When trigonal CoNiW$_2$P$_4$ in P-3m1 is calculated with r²SCAN, the formation energy per atom is -0.5 eV per atom.
We ran r2SCAN+SOC on a (100)-oriented surface of orthorhombic Sc$_2$Pt$_5$Zn in Pbam (film thickness 13.9 Å) and found that its electron work function is 4.0 eV.
When a vanadium dopant on a hafnium site (site 4 of 4) in trigonal ordered HfS$_{1.5}$Se$_{0.5}$ in P3m1 (1 out of 12) is calculated with rVV10, the cell spin magnetic moment is 1.064 μ_B and the maximum local spin moment is 1.262 μ_B.
We ran vdW-DF2 on a neutral missing tin atom (VSn) (site 3 of 3) in monoclinic Sn$_3$GeO$_5$ in P2$_1$ (36-atom cell, chemical potentials of the pure elements) and found that its ΔE$_f$ is 3.0 eV.
We ran r2SCAN+D3(BJ)-ATM on Ti5Al2C2N in R-3m and found that its density of electronic states g(E) within roughly 0.4 eV on either side of the Fermi level is 0.372 states/eV per atom.
When a neutral magnesium-on-gold antisite defect (MgAu) (site 2 of 5) in tetragonal MgMnAu$_{14}$ in P4/mmm (supercell size: 32 atoms) is calculated with HSEsol, the cell spin magnetic moment is 9.333 μ_B and the maximum local spin moment is 4.599 μ_B.
When Li3ClI2 in Imm2 is calculated with PET-OMat-S (machine-learned potential), the cell volume per atom is 29 A^3/atom.
We ran MS1 on the (100) surface of Sc2Pd2Sn in P4/mbm (11.2 Å film) and found that its density of electronic states g(E) within roughly 0.2 eV on either side of the Fermi level is 0.497 states/eV per atom.
When the neutral tellurium self-interstitial (Te$_{i}$) in trigonal tin ditelluride in P-3m1 (Te-rich environment, 27 atoms per supercell) is calculated with HSE06 (remark: doubtful: it includes the strain energy of another functional's geometry), the ΔE$_f$ is 2.3 eV.
When a bismuth dopant on a manganese site (BiMn) in tetragonal TlCuMnSe$_2$ in I-4m2 (1 out of 5) is calculated with r2SCAN+rVV10 (remark: not the ground state), the energy of substitution is 2.4 eV.
We ran HSE06 on a cadmium dopant on an indium site (CdIn) in hexagonal LaZnIn in P6$_3$mc (1 out of 8) and found that its energy of substitution is 0.9 eV.
We ran r²SCAN on the (100) surface of HfTiCu3 in P4/nmm (6.3 Å film) and found that its electron work function is 3.8 eV.